DFT results

## excess oxygen atom in a-Ni55W45, in one cell, at the highest saddle of the easiest endless path, with nearby atoms Ni 1.85, W 2.04, W 2.05, W 2.07, Ni 2.14, W 2.49 Å away
r2SCAN results
remark: a learned potential made the glass
O imaginary frequency, lowest of 3 modes, frozen-host approximation: 270 cm^-1
middle of the three O normal-mode frequencies in a rigid host: 517 cm^-1
ω_max of the three O vibrational modes in the frozen-host approximation: 582 cm^-1